{"compound": "orthorhombic Y2PtAg", "space_group": "Amm2, orthorhombic", "method": "DFT-HSE06", "remark": "without LO-TO splitting", "ω_max(Γ) [1/cm]": 181}
{"compound": "tetragonal MgAu2Al", "space_group": "P4/mmm, tetragonal", "method": "PET-OMAD-S (machine-learned potential)", "remark": "without LO-TO splitting", "ω_max(Γ) [1/cm]": 265}
{"compound": "monoclinic seleninyl fluoride", "space_group": "P2_1/m, monoclinic", "system": "external pressure of 4 GPa", "method": "vdW-DF3-opt1", "remark": "without LO-TO splitting", "ω_max(Γ) [1/cm]": 992}
{"compound": "rhombohedral Sn2Pb2SSe3", "space_group": "R3m, rhombohedral", "method": "DFT-PBEsol", "remark": "without LO-TO splitting", "ω_max(Γ) [1/cm]": 203}
{"compound": "hexagonal RbY2AgS4", "space_group": "P-6m2, hexagonal", "method": "PBEsol+SOC", "remark": "without LO-TO splitting", "ω_max(Γ) [1/cm]": 314}
{"compound": "orthorhombic dicopper tin trisulfide", "space_group": "Imm2, orthorhombic", "system": "external pressure of 12 GPa", "method": "DFT-HSE06", "remark": "without LO-TO splitting", "ω_max(Γ) [1/cm]": 424}
{"compound": "Ba2RuTlO6", "space_group": "Fm-3m", "system": "on the lattice of Ba2RuAlO6", "method": "MACE-MPA-0 (machine-learned potential)", "remark": "without LO-TO splitting", "ω_max(Γ) [1/cm]": 890}
{"compound": "hexagonal Ca3SeC3", "space_group": "P-6m2, hexagonal", "method": "WC", "remark": "without LO-TO splitting", "ω_max(Γ) [1/cm]": 1730}